Calculated properties

Compound  System  Functional  Remark  ⁶⁷Zn quadrupolar coupling constant C_Q [MHz]  η_Q
amorphous InGaZnO4 with a low mass density of 5.24 g cm⁻³  Zn atom (bonded to 4 O; to 5 O without the defect; 3.90 Å from the defect) at an O vacancy holding two H (charge +2; as one H on metal and a hydroxyl; the missing O was bonded to 2 Ga and 1 Zn; nearest metals Ga at 1.9 Å, Ga at 1.9 Å, Zn at 2.6 Å, In at 3.6 Å and Ga at 3.8 Å)  r²SCAN  such values missed their lab check; a learned potential made the glass  23.5  0.78